Calculated properties

Q: What does r²SCAN give for the (11-2) surface of FeSiB [C2/m]?
A: The surface energy per unit area is 1.99 J/m2.

Task: estimate the r²SCAN result for the (100) surface of Mg3Ag2Ga9 [Immm].
Answer: surface energy per unit area 0.72 J/m2

Q: What does r²SCAN give for the (211) surface of La12 Ni6 Sb1 [Im-3] (no spin)?
A: The surface energy per unit area is 0.82 J/m2.

Task: estimate the r²SCAN result for the (11-1) surface of B1 Ga3 N4 [Cm].
Answer: surface energy per unit area 1.39 J/m2

Task: estimate the r²SCAN+rVV10 result for the (100) surface of Cu2 S3 [Fdd2] (another cut) (remark: may be polar).
Answer: surface energy per unit area 0.46 J/m2

Q: What does r²SCAN give for the (001) surface of Li5Ga6 [Cmmm]?
A: The surface energy per unit area is 0.59 J/m2.

Q: What does GGA-PBEsol give for the (001) surface of Ga1 Sr2 [Pnma]?
A: The surface energy per unit area is 0.56 J/m2.

Q: What does r²SCAN+D4 give for the (001) surface of Nb3 Te2 [I4/mmm]?
A: The surface energy per unit area is 0.18 J/m2.

Task: estimate the r²SCAN+rVV10 result for the (01-12) surface of Au2 Bi1 Ca3 [P-3m1].
Answer: surface energy per unit area 0.75 J/m2

Q: What does r²SCAN+rVV10 give for the (001) surface of As4 Ba1 K1 Zn4 [P4/mmm]?
A: The surface energy per unit area is 0.39 J/m2.

Task: estimate the r²SCAN+rVV10 result for the (-111) surface of Ag1 Cl5 Fe1 [C2/c].
Answer: surface energy per unit area 0.19 J/m2

Task: estimate the r²SCAN result for the (312) surface of Au1 Mg2 [I4/mcm].
Answer: surface energy per unit area 0.91 J/m2

Task: estimate the GGA-PBEsol result for the (100) surface of C2 N3 Sc8 [C2/m].
Answer: surface energy per unit area 1.09 J/m2

Q: What does r²SCAN give for the (113) surface of Mn1 Rh1 Zn6 [P4/mmm]?
A: The surface energy per unit area is 1.28 J/m2.

Q: What does r²SCAN give for the (001) surface of Al1 Fe5 Mn2 [I4/mmm]?
A: The surface energy per unit area is 2.43 J/m2.

Task: estimate the r²SCAN result for the (10-10) surface of hexagonal NbSi2.
Answer: surface energy per unit area 2.27 J/m2

Q: What does r²SCAN give for the (11-20) surface of Ba1 F1 Ge1 In1 [P3m1]?
A: The surface energy per unit area is 0.75 J/m2.

Q: What does r²SCAN give for the (211) surface of Ag1 Cd7 [Fm-3m]?
A: The surface energy per unit area is 0.50 J/m2.

Task: estimate the r²SCAN+rVV10 result for the (100) surface of Cd1 Mg3 Te4 [P-4m2].
Answer: surface energy per unit area 0.45 J/m2

Q: What does r²SCAN+rVV10 give for the (101) surface of Dy4 Mg1 S7 [Cm]?
A: The surface energy per unit area is 0.75 J/m2.

Task: estimate the r²SCAN result for the (131) surface of C2 Nb1 Ta2 [C2/c].
Answer: surface energy per unit area 2.26 J/m2

Task: estimate the r²SCAN result for the (001) surface of Cu1 La1 Te2 [P21/c].
Answer: surface energy per unit area 0.39 J/m2

Q: What does r²SCAN give for the (310) surface of Cu1 Ga3 Hf2 [Cm]?
A: The surface energy per unit area is 1.66 J/m2.

Q: What does r²SCAN+rVV10 give for the (101) surface of F6 H6 O2 Ti1 [P41212]?
A: The surface energy per unit area is 0.21 J/m2.